Simulation summary

tetragonal Mo2B in No. 140, no spin / r²SCAN / volumetric mass density: 9.24 g/cm3 / crystal binding energy relative to isolated atoms: 6.14 eV atom⁻¹ / electronic DOS g(EF): 0.66 per eV per atom; vs experimental value: Mo2B (I4/mcm): density 9.3 g/cm³
Rb2MnCl4 in No. 139 / r²SCAN+U / volumetric mass density: 2.93 g/cm3 / signed distance to the hull of all other phases (positive above): -6 meV/atom; vs experimental value: density 2.96 g/cm³ (K2NiF4 type, pycnometry)
NaHgF4 in No. 119 / r²SCAN / volumetric mass density: 5.41 g/cm3 / signed distance to the hull of all other phases (positive above): 152 meV/atom / crystal binding energy relative to isolated atoms: 2.60 eV atom⁻¹
CeFeB4 in No. 65 / r²SCAN / volumetric mass density: 6.59 g/cm3 / signed distance to the hull of all other phases (positive above): 48 meV/atom / crystal binding energy relative to isolated atoms: 6.07 eV atom⁻¹ / electronic DOS g(EF): 0.24 per eV per atom
LaY4N5 in No. 166 / r²SCAN / volumetric mass density: 6.08 g/cm3 / crystal binding energy relative to isolated atoms: 6.28 eV atom⁻¹
Y4Cu3Ge5 in No. 187 / r²SCAN / volumetric mass density: 6.39 g/cm3 / signed distance to the hull of all other phases (positive above): 23 meV/atom / crystal binding energy relative to isolated atoms: 4.70 eV atom⁻¹ / electronic DOS g(EF): 0.45 per eV per atom
TiBeB2 in Cmcm / r²SCAN / volumetric mass density: 3.93 g/cm3 / signed distance to the hull of all other phases (positive above): 49 meV/atom / crystal binding energy relative to isolated atoms: 6.00 eV atom⁻¹ / electronic DOS g(EF): 0.08 per eV per atom
CaC2-III in C2/m / r²SCAN / volumetric mass density: 2.20 g/cm3 / signed distance to the hull of all other phases (positive above): -28 meV/atom / crystal binding energy relative to isolated atoms: 5.91 eV atom⁻¹; vs experimental value: density 2.17 g/cm³ (III, X-ray density)
Ti2NbZnAl6 in No. 65, no spin / r²SCAN / volumetric mass density: 4.44 g/cm3 / crystal binding energy relative to isolated atoms: 4.29 eV atom⁻¹ / electronic DOS g(EF): 0.416 per eV per atom
LaGeBr in No. 164 / r²SCAN+rVV10 / volumetric mass density: 5.52 g/cm3 / signed distance to the hull of all other phases (positive above): 59 meV/atom / crystal binding energy relative to isolated atoms: 4.73 eV atom⁻¹ / electronic DOS g(EF): 0.34 per eV per atom
MnF4 in No. 2 / r²SCAN+U / volumetric mass density: 3.62 g/cm3 / electronic DOS g(EF): 0.294 per eV per atom
LiEuOSe in No. 129 / r²SCAN / volumetric mass density: 5.94 g/cm3 / signed distance to the hull of all other phases (positive above): 16 meV/atom / crystal binding energy relative to isolated atoms: 4.54 eV atom⁻¹ / electronic DOS g(EF): 0.48 per eV per atom
Li3Ge in No. 166 / PBE / volumetric mass density: 2.56 g/cm3 / signed distance to the hull of all other phases (positive above): -2 meV/atom / crystal binding energy relative to isolated atoms: 2.49 eV atom⁻¹ / electronic DOS g(EF): 0.15 per eV per atom
trigonal Se / PBE / volumetric mass density: 4.38 g/cm3 / signed distance to the hull of all other phases (positive above): 7 meV/atom / crystal binding energy relative to isolated atoms: 2.62 eV atom⁻¹; vs experimental value: density 4.792 g/cm³ (hexagonal-rhombohedral, 293 K), cohesive energy 227 kJ/mol (atomisation energy)
Ba(OH)2·H2O in No. 6 / r²SCAN+rVV10 / volumetric mass density: 4.19 g/cm3 / crystal binding energy relative to isolated atoms: 4.13 eV atom⁻¹; vs experimental value: Ba(OH)2(H2O) (phase not stated): density 3.743 g/cm³ (298 K)
K2LiVF6 in Fm-3m / r²SCAN+U / volumetric mass density: 3.26 g/cm3